Calculated properties

Calculations on GaZr₅Sb₃ (Cmcm) with DFT (r2SCAN) yield a ΔHf of -0.75 eV/atom.
Calculations on TaFe3 (P63/mmc) with DFT (r2SCAN) yield a ΔHf of 0.15 eV/atom.
Calculations on NbMgCsO₄ (F4̄3m) with r2SCAN+rVV10 yield a ΔHf of -2.75 eV/atom.
With r2SCAN+rVV10, we obtain for B₂O₃ (boron trioxide) (Cc) a ΔHf of -2.53 eV/atom. As measured, B2O3 (phase not stated) has a formation enthalpy of -1273.5 kJ/mol (298.15 K).
Calculations on alpha-berlinite (aluminium phosphate) with DFT-PBE yield a ΔHf of -2.62 eV/atom. Experiment gives AlPO4 (P3121) a formation enthalpy of -1734 kJ/mol (hexagonal, 298.15 K).
Calculations on NiUSi₃ (Cmmm) with DFT (r2SCAN) yield a ΔHf of -0.52 eV/atom.
Calculations on HgSr₂P₂ (I4/mmm) with r2SCAN+rVV10 yield a ΔHf of -0.97 eV/atom.
Calculations on Au2TiIn (Fm-3m) with DFT-PBE yield a ΔHf of -0.30 eV/atom.
Calculations on ThClF₃ (C2/m) with r2SCAN+rVV10 yield a ΔHf of -3.97 eV/atom.
With r2SCAN+U, we obtain for CrCoO₃ (R3c) a ΔHf of -1.75 eV/atom.
With r2SCAN+U, we obtain for UO₃ (uranium(VI) oxide) (P6₃/mmc) (ISPIN = 1) a ΔHf of -2.95 eV/atom. Experiment gives UO3 (phase not stated) a formation enthalpy of -1221 kJ/mol (298 K).
Calculations on TaHgOF₄ (C2) with r2SCAN+rVV10 yield a ΔHf of -2.84 eV/atom.
With DFT (r2SCAN), we obtain for CoHf₂ (Fd3̄m) a ΔHf of -0.19 eV/atom.
With r2SCAN+rVV10, we obtain for Ag₄RbBr₅ (I4̄) a ΔHf of -0.67 eV/atom.
With DFT (r2SCAN), we obtain for Au₂Ti (Immm) a ΔHf of -0.49 eV/atom.
Calculations on SmScO3 (Pnma) with DFT-PBE yield a ΔHf of -3.48 eV/atom.